Computed values

formula  case  functional  remark  energy as a hydroxyl beside two trapped electrons less that as a hydride (charge -1) [eV]
hydrogen interstitial (H_i) in amorphous Sn-Zn oxide with Sn:Zn = 1:1  mean over sites  HSE06 (relaxed in HSE06)  a learned potential made the glass; not checked against measurements; some of its traps are shallow in r2SCAN, and may ionise in a larger cell  -0.80